Computed values

We ran DFT-PBEsol on Sn-substituted Pca2₁ Hf0.5Zr0.5O2, 18.8% of cation sites (stress-free, one Hf13Zr13Sn6O64 SQS, homogeneous ferroelectric reversal, oxygen shifting across the cation planes via the Pbcm phase) (remark: the same calculation in r2SCAN+rVV10 missed its lab check; real films switch at far lower fields) and found that its forward intrinsic coercive field (maximum-slope estimate from the switching path) is 15.0 MV/cm and its intrinsic switching field from the maximum slope of the energy path, backward is 15.0 MV/cm.

We ran DFT-PBEsol on wurtzite Al0.75Sc0.25N with 16.7% Y on the cation sublattice (Al28Sc12Y8N48 SQS (one configuration), (0001) film strained biaxially by +2%, homogeneous +P to -P or reverse switching through the layered hexagonal structure) (remark: the same calculation in r2SCAN+rVV10 missed its lab check; real films switch at far lower fields) and found that its forward intrinsic coercive field (maximum-slope estimate from the switching path) is 11.8 MV/cm and its intrinsic switching field from the maximum slope of the energy path, backward is 12.2 MV/cm.

We ran r2SCAN+rVV10 on wurtzite ZnO with 50% Mg on the cation sublattice (Zn24Mg24O48 SQS (one configuration), (0001) film strained biaxially by 0%, homogeneous +P to -P or reverse switching through the layered hexagonal structure) (remark: this method missed its lab check; real films switch at far lower fields) and found that its forward intrinsic coercive field (maximum-slope estimate from the switching path) is 21.8 MV/cm and its intrinsic switching field from the maximum slope of the energy path, backward is 21.9 MV/cm.

When polar orthorhombic (Pca21) HfO2 with Cd on 3.12% of the cation sites and compensating vacancies on 1.56% of the O sites (stress-free, one quasi-random Hf31CdO63 cell, uniform polarization reversal through the tetragonal structure) is calculated with DFT (LDA) (remark: the same calculation in r2SCAN+rVV10 missed its lab check; real films switch at far lower fields), the forward intrinsic coercive field (maximum-slope estimate from the switching path) is 15.1 MV/cm and the intrinsic switching field from the maximum slope of the energy path, backward is 13.5 MV/cm.

We ran DFT-r2SCAN on polar orthorhombic (Pca21) HfO2 with In on 3.12% of the cation sites and Nb on 3.12% of the cation sites (mechanically free, single SQS configuration Hf30InNbO64, uniform polarization flip, spacer layers turn polar and polar layers turn into spacers) (remark: the same calculation in r2SCAN+rVV10 missed its lab check; real films switch at far lower fields) and found that its forward intrinsic coercive field (maximum-slope estimate from the switching path) is 19.1 MV/cm and its intrinsic switching field from the maximum slope of the energy path, backward is 17.9 MV/cm.

When o-Hf0.75Zr0.25O2 (Pca2₁, polar) with 3.12% of O sites vacant and uncompensated (stress-free, one Hf24Zr8O62 SQS, homogeneous ferroelectric reversal, oxygen shifting across the cation planes via the Pbcm phase) is calculated with DFT-r2SCAN (remark: the same calculation in r2SCAN+rVV10 missed its lab check; real films switch at far lower fields), the forward intrinsic coercive field (maximum-slope estimate from the switching path) is 16.3 MV/cm and the intrinsic switching field from the maximum slope of the energy path, backward is 16.2 MV/cm.

We ran DFT (LDA) on Ce-substituted Pca2₁ Hf0.5Zr0.5O2, 6.25% of cation sites ((001)-oriented film at -1% epitaxial strain, biaxial, one Hf15Zr15Ce2O64 special quasirandom structure, uniform switching in which polar layers become spacers and vice versa) (remark: the same calculation in r2SCAN+rVV10 missed its lab check; real films switch at far lower fields) and found that its forward intrinsic coercive field (maximum-slope estimate from the switching path) is 11.6 MV/cm and its intrinsic switching field from the maximum slope of the energy path, backward is 11.5 MV/cm.

When wurtzite GaN with Zn on 18.8% of the cation sites and compensating vacancies on 6.25% of the N sites (stress-free, one quasi-random Ga39Zn9N45 cell, uniform polarization reversal through the layered hexagonal structure) is calculated with r2SCAN+rVV10 (remark: this method missed its lab check; real films switch at far lower fields), the forward intrinsic coercive field (maximum-slope estimate from the switching path) is 39.8 MV/cm and the intrinsic switching field from the maximum slope of the energy path, backward is 38.6 MV/cm.

When polar orthorhombic (Pca21) ZrO2 with Gd on 6.25% of the cation sites and compensating vacancies on 1.56% of the O sites ((111) film at 0% biaxial strain, one quasi-random Zr30Gd2O63 cell, uniform polarization reversal through the tetragonal structure) is calculated with DFT (LDA) (remark: the same calculation in r2SCAN+rVV10 missed its lab check; real films switch at far lower fields), the forward intrinsic coercive field (maximum-slope estimate from the switching path) is 9.5 MV/cm and the intrinsic switching field from the maximum slope of the energy path, backward is 7.5 MV/cm.

When wurtzite AlN with 8.33% B on the cation sublattice (zero external stress, single Al44B4N48 SQS cell, concerted ferroelectric switching via layered hexagonal geometry) is calculated with DFT (LDA) (remark: the same calculation in r2SCAN+rVV10 missed its lab check; real films switch at far lower fields), the forward intrinsic coercive field (maximum-slope estimate from the switching path) is 30.7 MV/cm and the intrinsic switching field from the maximum slope of the energy path, backward is 30.6 MV/cm.

When Ce-doped polar orthorhombic (Pca2_1) ZrO2 with Ce on 6.25% of cation sites, the dopants filling adjacent cation planes normal to the polar phase's c axis in turn (Zr30Ce2O64 simulation cell under stress-free conditions, homogeneous 180° switching with the roles of the ferroelectric and spacer layers reversed) is calculated with DFT (LDA) (remark: the same calculation in r2SCAN+rVV10 missed its lab check; real films switch at far lower fields), the forward intrinsic coercive field (maximum-slope estimate from the switching path) is 7.4 MV/cm and the intrinsic switching field from the maximum slope of the energy path, backward is 7.9 MV/cm.

When polar orthorhombic (Pca21) HfO2 with In on 6.25% of the cation sites and compensating vacancies on 1.56% of the O sites (mechanically free, single SQS configuration Hf30In2O63, uniform polarization flip, spacer layers turn polar and polar layers turn into spacers) is calculated with DFT-PBEsol (remark: the same calculation in r2SCAN+rVV10 missed its lab check; another path to the same state is lower; real films switch at far lower fields), the forward intrinsic coercive field (maximum-slope estimate from the switching path) is 16.3 MV/cm and the intrinsic switching field from the maximum slope of the energy path, backward is 16.1 MV/cm.